{"compound": "Sn₂NiFeNb₂", "space_group": "#122", "system": "at 600 K", "method": "r²SCAN", "100 × F_cubic/F_harmonic at classical thermal displacements": 17, "four-phonon share of heat-carrying phonon scattering in per cent": 6, "Wigner coherence term as a percentage of total κ_L": 5}
{"compound": "CaGeSe₂", "space_group": "#31", "system": "at 300 K", "method": "r²SCAN+rVV10", "100 × F_cubic/F_harmonic at classical thermal displacements": 22, "four-phonon share of heat-carrying phonon scattering in per cent": 23, "Wigner coherence term as a percentage of total κ_L": 17}
{"compound": "ZnSrOTe", "space_group": "#186", "system": "at 300 K", "method": "r²SCAN", "100 × F_cubic/F_harmonic at classical thermal displacements": 23, "four-phonon share of heat-carrying phonon scattering in per cent": 11, "Wigner coherence term as a percentage of total κ_L": 1}
{"compound": "SrMn2As2", "space_group": "I4/mmm", "system": "at 600 K", "method": "r²SCAN", "100 × F_cubic/F_harmonic at classical thermal displacements": 29, "four-phonon share of heat-carrying phonon scattering in per cent": 27, "Wigner coherence term as a percentage of total κ_L": 9}